Computed values

* CuAlF4 (No. 215), under 6 GPa pressure: GGA-PBEsol (remark: doubtful) static relative permittivity 17.8
* K2NiF4-type Sr2VO4: LDA net magnetization 0.12 Bohr magnetons per atom
* C26H26S2 (No. 2), under 3 GPa pressure: LDA harmonic mean of the directional hole effective masses 1.226 m_0
* Ca2Au4Zn3Ga (No. 115): r²SCAN V/N 20.0 Å³ per atom